First-principles data

HISS run on monoclinic HfO2 [P21/c], P on Hf's site, net spin 1 μB at charge 0 and 0 μB at charge -1 (remark: one charge is never the lowest (negative U); this method missed its lab check) finished: acceptor ionization energy (-1/0) = 3.30 eV, acceptor level (-1/0) below Ec = 3.28 eV
r2SCAN+rVV10 run on pseudomorphic Al/TiN(100) with a clean substrate surface, 3 ML film finished: work function = 4.19 eV, minimum first-layer–substrate N distance = 1.95 Å, net atomic charge from Bader analysis, per first-layer atom = 0.32 e, magnitude of the topmost atomic layer's Hirshfeld magnetic moment per atom (spin only) = 0.00 Bohr magnetons
r2SCAN+rVV10 run on wurtzite Zn0.67Mg0.33O with Be on 16.7% of the cation sites, stress-free, one quasi-random Zn24Mg16Be8O48 cell, single domain finished: e33^clamped-ion = -0.45 C/m², piezoelectric tensor component e33, internal-displacement contribution = 1.89 C/m², unrelaxed-ion elastic constant C33 = 316 GPa
r2SCAN+rVV10 run on anatase TiO2 with 1 Dy for Ti and 1 interstitial H in 8 formula units, lowest arrangement found, stress-free, space group P1 (remark: not checked against measurements) finished: mean distance between titanium and its coordinating neighbours = 1.940 Å, ECoN(Ti) = 5.7, mean distance between dysprosium and its coordinating neighbours = 2.216 Å, ECoN(Dy) = 5.8, mean distance between hydrogen and its coordinating neighbours = 0.973 Å, ECoN(H) = 1
PBE0-D3(BJ)//ωB97X-D3(BJ) run on the gas-phase dissociative electron attachment e⁻ + GeCl3(dmae) → GeCl2(dmae)⁻ (rearranged) + Cl, dmae: 2-dimethylaminoethoxo (remark: not checked against measurements) finished: reaction threshold energy from thermochemistry at 0 K = 0.57 eV
ωB97M-V/C-PCM//B3LYP-D4 run on low-k OSG Si-O scission by HF with H3PO4 (aqueous, cluster model Si(CH3)(OH)2-OSiH3), reactants plus 3 explicit H2O, preformed etchant complex conc. 1 M, associative mechanism (remark: this method missed its lab check) finished: ΔG of the reactant complex vs. separated reactants (25 °C) = 35.6 kJ/mol, ΔG‡(TS1) vs. separated reactants (Si–F formation + H transfer, 25 °C) = 84.3 kJ/mol, relative Gibbs energy of intermediate 1 (adduct, 25 °C, separated reactants = 0) = 60.1 kJ/mol, second-intermediate free energy referenced to the free reactants (adduct, 25 °C) = 62.1 kJ/mol, relative Gibbs energy of the post-reaction complex (25 °C, separated reactants as zero) = 24.8 kJ/mol
rev-vdW-DF2 run on SiCl adsorbed on Ni(111), lateral cell area: 0.85 nm² (remark: at best metastable in rev-vdW-DF2; a forced packing, past saturation) finished: electron work function at a surface coverage of 13.0 nm⁻² = 5.20 eV, adsorbate Bader charge, averaged over the adlayer, at 13.0 adsorbates/nm² = 0.28 e
RPBE//r2SCAN+rVV10 run on InP(110) (initially clean) + 4.1 HBr(ads) per nm², removal of one surface atom as InBr(g), A = 1.47 nm² per surface cell (remark: not checked against measurements; an upper bound) finished: minimum removal energy over the sites sampled, any ligands coming from the surface = 1.85 eV
CCSD(T)//PBE0-D3(BJ) run on gas-phase reaction B2H6 → 2 BH3 (remark: not checked against measurements) finished: 298 K dissociation enthalpy = 160.9 kJ/mol
r2SCAN molecular dynamics run on hydrogen-terminated silicon (111) surface (one H per topmost atom) after uptake of 0.9 HF per square nanometer, recoil ejection of SiF from the surface, single trajectory, recoil energy 9.024 eV, whole SiF group kicked along the outward surface normal, 3 Si–Si bonds to the surface, group's Si atom 1.63 Å below the topmost atom, 1.15 nm² cell, 0 K finished: magnetisation integrated within the SiF group's atomic spheres at t = 8.76 fs = 0.00 Bohr magnetons, magnetisation integrated within the SiF group's atomic spheres at t = 17.76 fs = 0.00 Bohr magnetons, magnetisation integrated within the SiF group's atomic spheres at t = 29.76 fs = 0.00 Bohr magnetons, magnetisation integrated within the SiF group's atomic spheres at t = 43.26 fs = 0.00 Bohr magnetons, magnetisation integrated within the SiF group's atomic spheres at t = 62.76 fs = 0.22 Bohr magnetons, magnetisation integrated within the SiF group's atomic spheres at t = 88.26 fs = 0.21 Bohr magnetons
TASK on r2SCAN geometries run on InGaZnO4 in the R3m structure with 11.1% Sb occupancy of the Zn positions (dopant density 1.4×10²¹ cm⁻³), Ga/Zn layer-ordered crystal, periodic neutral dopants, pristine r2SCAN cell, no SOC (remark: the same calculation in HSE06 missed its lab check) finished: optical effective mass for E ∥ c (pure host, rigid bands, equal electron count) = 0.557 mₑ, optical mass tensor component normal to c for undoped host bands rigidly filled to the same electron density = 0.444 mₑ
r2SCAN+rVV10//rev-vdW-DF2 run on Ru(10-15) with adsorbed CHCHC (remark: the same calculation in rev-vdW-DF2 missed its lab check) finished: energy of formation from CH4(g) and H2(g) = 2.31 eV
r2SCAN run on 4H-silicon carbide, vacancy-hydrogen pair (Vac_Si–H_i), 4H polytype, charge -3, on the Si site with 4 C at 1.88 to 1.89 Å, atom: Si with 4 C at 1.78 to 1.91 Å, 3.0 Å from the defect finished: ground-state Bader charge of Si = 2.73 e, Δq_Bader(Si) relative to the pristine bulk = 0.00 e
harmonic transition-state theory on rev-vdW-DF2 run on reaction TiBr4* → TiBr3* + Br* on Si-terminated C54-TiSi2(111) precovered with 8.8 Br per nm², lateral cell area: 1.36 nm² (remark: this method missed its lab check on clean surfaces' barriers; the layer has a lower arrangement that the search missed; the barrier may be too high, as the path starts above the reactants' lowest state; the surface itself rearranges; the layer rearranges into a higher form than its reference, and a lower one may exist; the search may have missed a lower arrangement of the layer; may include a further rebuilding of the surface; the layer is metastable; DFT didn't follow the whole path; may be too fast, as any rise to the separated fragments isn't counted) finished: log10 of the reactive sticking coefficient at 300 °C, neglecting site blocking by the layer = -24.7
r2SCAN+rVV10 run on brookite TiO2 with 2 substitutional Al_Ti and 1 V_O in 16 formula units, space group P1, fully optimized lattice, most stable atomic arrangement found (remark: not checked against measurements; the brookite cell's phonons weren't tested) finished: mean distance between aluminum and its coordinating neighbours = 1.870 Å, ECoN(Al) = 5.4, mean distance between titanium and its coordinating neighbours = 1.931 Å, ECoN(Ti) = 5.5
rev-vdW-DF2 run on Mo((CH3)3CN)2(CH3NCH2)(N(CH3)2) adsorbed on Si-terminated tetragonal MoSi2(112) finished: adsorbate net charge from Bader charge analysis = -1.19 e, adsorption-induced work function change at a coverage of one adsorbate per 1.65 nm² = -1.28 eV, ω_max of the adsorbate (harmonic) = 3057 1/cm
r2SCAN+rVV10 run on pseudomorphic V on Pd(100) finished: ε = (a∥ − a0)/a0, with a0 from the film's own bcc (100) = -7.5 %, coherency strain relative to fcc (100) with the same volume per atom (tensile positive) = 3.8 %
r2SCAN run on α-quartz silica [No. 154], nitrogen at an interstitial site finished: net atomic charge of N from Bader analysis, defect charge state +3 = 0.88 e, net atomic charge of N from Bader analysis, defect charge state +2 = 0.18 e, net atomic charge of N from Bader analysis, defect charge state +1 = -0.59 e, net atomic charge of N from Bader analysis, defect charge state 0 = -1.16 e, net atomic charge of N from Bader analysis, defect charge state -1 = -1.51 e, net atomic charge of N from Bader analysis, defect charge state -3 = -2.37 e
r2SCAN-D4//ωB97X-D3(BJ) run on the gas-phase ion-pair formation e⁻ + MoClBr → MoCl⁺ + Br⁻ + e⁻ (remark: not checked against measurements) finished: reaction threshold energy from thermochemistry at 0 K = 8.37 eV
scalar-relativistic r2SCAN run on isolated Ni⁰–Re⁰ atom pair, lowest state found, positive when the dipole vector (− to +) points toward Re finished: μ(R = 1.4 Å) = 1.46 D, μ(R = 1.5 Å) = 1.24 D, μ(R = 1.6 Å) = 0.98 D, μ(R = 1.8 Å) = 0.49 D, μ(R = 2 Å) = 0.16 D
r2SCAN + T-matrix and Boltzmann transport run on wurtzite ZnO [P63mc], Mo on Zn's site, charge +4, no free-carrier scattering, 1e20 defects/cm³ (remark: this method missed its lab check on dopants that give free carriers; the defect's scattering is probably a little low; the change in the bonds probably reaches beyond the atoms calculated; rough, as a distortion around the defect is nearly unstable) finished: average phonon-defect scattering rate at 1.5 THz = 70 ns⁻¹, average phonon-defect scattering rate at 2 THz = 230 ns⁻¹, average phonon-defect scattering rate at 3 THz = 150 ns⁻¹, average phonon-defect scattering rate at 4 THz = 140 ns⁻¹
B3LYP-D4/C-PCM run on the third intermediate in the aqueous cleavage of the Si-N bond of Si(NH2)3-NHBH2 (a cluster model of SiBN) by acid hydrolysis with H3O⁺, 3 further explicit waters, etchant at 1 mol/L, associative path; at this point: adduct finished: length of the Si–N bond to the leaving group = 1.827 Å
ωB97M-V//ωB97X-D3(BJ) run on gas-phase dissociation SbH2(OMe)⁺ → SbH(OMe) + H⁺ (remark: not checked against measurements) finished: D(0 K) = 7.16 eV
r2SCAN+rVV10 run on isolated slab with 8 metal-atom layers built from bulk P42/nmc ZrO2 in the (100) orientation, indexed with a = 3.6 Å, b = 3.6 Å, c = 5.2 Å, 1 × (O → 2 Cl) per 37 Å² surface cell on each side (remark: not checked against measurements) finished: effective coordination number (ECN) in cation layer 1 from the surface, top and bottom averaged = 5.8, effective coordination number (ECN) in cation layer 2 from the surface, top and bottom averaged = 6.8, effective coordination number (ECN) in cation layer 3 from the surface, top and bottom averaged = 6.75, effective coordination number (ECN) in cation layer 4 from the surface, top and bottom averaged = 6.75
a collision-limit estimate on r2SCAN-D4//PBE0-D3(BJ) run on gas-phase reaction Cu(hfac)(py) → Cu(hfac) + pyridine, hfac: hexafluoroacetylacetonato, py: pyridine (remark: not checked against measurements) finished: log10 of an upper bound on the high-pressure rate constant in s⁻¹ at 200 °C = -0.6, log10 of an upper bound on the high-pressure rate constant in s⁻¹ at 300 °C = 2.8, log10 of an upper bound on the high-pressure rate constant in s⁻¹ at 400 °C = 5.1
r2SCAN+rVV10 run on NH3 on am-InGaZnO4 with a surface OH concentration of 6.9×10¹⁴ cm⁻², undissociated, 0.86 molecules/nm² (remark: one small patch, and a learned potential made the glass; the surface is metastable, as it has a lower form) finished: deformation energy of the surface = 0.43 eV, molecular deformation energy on adsorption = 0.02 eV, interaction energy of the strained adsorbate and surface in the distortion/interaction analysis = -1.48 eV, Ec^nl contribution to E_ads = -0.16 eV, ΔZPE_ads = 0.13 eV, ω_max of the adsorbate (harmonic) = 3583 1/cm
transition-state theory on ωB97M-V//r2SCAN+rVV10 run on amorphous TiO2 with 4.1 OH/nm², reaction O-H* + Ru(tmm)(CO)3 → O-Ru(CO)3(tmm·H)* (Ru(tmm)(CO)3 = tricarbonyl(trimethylenemethane)ruthenium) at a full inhibitor layer of trimethoxy(propyl)silane (bound by Si(nPr)(OMe)3 + H* → SiC5H13O2* + CH4O; 2.0 per nm²), lateral cell area 1.46 nm², under 10 Pa of gas (remark: not checked against measurements; one patch of a glass that a learned potential made; with estimated vibrations) finished: log10 of the rate constant from the adsorbed state in s⁻¹ at 250 °C = -7.2
ωB97M-V//ωB97X-D3(BJ) run on the gas-phase dissociation InH(NMe2)⁻ → InH + NMe2⁻ (remark: not checked against measurements) finished: D(0 K) = 2.26 eV
harmonic transition-state theory on r2SCAN+rVV10//rev-vdW-DF2 run on dissociation of adsorbed N2H4 into adsorbed NH2NH and H on CH2CHCH2-precovered Rh(111) (2.0 CH2CHCH2 per nm²), lateral cell area: 1.01 nm² (remark: the same calculation in rev-vdW-DF2 missed its lab check on clean surfaces' barriers; any barrier to entering the layer is left out; the slab's lower magnetic state isn't used) finished: log10 of the reactive sticking coefficient at 300 °C, neglecting site blocking by the layer = 0.0
ωB97M-V//ωB97X-D3(BJ) run on gas-phase dissociation TeCl(SMe)⁺ → Te(SMe) + Cl⁺ (remark: not checked against measurements) finished: D(0 K) = 7.26 eV
CCSD(T) with measured sublimation enthalpies run on reaction Ir(EtCp)(cod)(g) + 15 NH3(g) → Ir(s) + 15 HCN(g) + 51/2 H2(g), cod: 1,5-cyclooctadiene finished: enthalpy of reaction at 298 K = 26.19 eV
r2SCAN+rVV10 on r2SCAN geometries run on extra molybdenum atom in organosilicate glass (SiCOH) in which every Si bears one methyl group, charge state 0, averaged over the lowest-energy site in each cell (remark: not checked against measurements; the glass is a bond-switching model) finished: solution energy relative to bulk Mo = 4.65 eV, solution energy (atomic Mo reference) = -1.33 eV